Within r2SCAN, Y$_4$O$_{13}$NH$_9$ (P2$_1$, No. 4) is found to have a hole mass (along b) of 8.0 m_e, a hole mass (normal to the bc plane) of 8.2 m_e and a hole mass (along c) of 47 m_e.
Within r2SCAN+rVV10, orthorhombic C4H4AgN3O2 (Pca21) is found to have a hole mass (along a) of 13 m_e and a hole mass (along b) of 28 m_e.
FrK2F3 (P-3m1) was studied in r2SCAN, where its hole mass (in the ab plane) equals 22 m_e and its hole mass (along c) equals 17 m_e.
Within r2SCAN, MgCs$_2$F$_4$ (I4/mmm, No. 139) is found to have a hole mass (in the ab plane) of 2.8 m_e and a hole mass (along c) of 14 m_e.
Within r2SCAN, Ti$_2$NpRb$_3$O$_8$ (P$\bar{3}$m1, No. 164) is found to have a hole mass (in the ab plane) of 1.9 m_e.
ScHgKCl$_6$ (P$\bar{3}$1c, No. 163) was studied in r2SCAN+rVV10, where its hole mass (in the ab plane) equals 6.8 m_e.
LiPuO3 (Pnma) was studied in r2SCAN, where its hole mass (along c) equals 2.2 m_e, its hole mass (along a) equals 2.4 m_e and its hole mass (along b) equals 3.6 m_e.
Within r2SCAN+rVV10, Zn$_2$BaRb$_2$S$_4$ (C2/m, No. 12) is found to have a hole mass (along b) of 0.49 m_e, a hole mass (normal to the ab plane) of 7.6 m_e and a hole mass (along a) of 15 m_e.
ScBr2Cl (C2/m) was studied in r2SCAN+rVV10, where its hole mass (at 7° from [101]) equals 0.73 m_e, its hole mass (at 8° from [10−1]) equals 2.2 m_e and its hole mass (along b) equals 2.3 m_e.
Within r2SCAN+rVV10, Sn$_2$BaGeBr$_8$ (P2/m, No. 10) is found to have a hole mass (at 15° from the normal to the ab plane) of 0.51 m_e, a hole mass (along b) of 0.58 m_e and a hole mass (at 15° from a) of 0.65 m_e.
Within r2SCAN+U, TiP$_3$O$_9$ (Cc, No. 9) is found to have a hole mass (at 4° from c) of 10 m_e.
Within r2SCAN, Mg$_6$Ge$_2$Si (Immm, No. 71) is found to have a hole mass (along a) of 0.36 m_e, a hole mass (along b) of 0.36 m_e and a hole mass (along c) of 0.37 m_e.